DFT results

At the HSE06@PBE level, Sn3Ge3N8 (Imm2) shows a computed lowest direct band-gap energy E_dir of 1.260 eV.